NaCl-type PuBi: calculated and measured properties

Bulk modulus
- calculated, DFT-LDA: 61.7 GPa
- calculated, DFT (PBEsol): 58.38 GPa
- calculated, MACE-MPA-0 (machine-learned potential): 43.88 GPa
- calculated, r2SCAN+rVV10: 51.8 GPa
- lab: 61 GPa (NaCl type)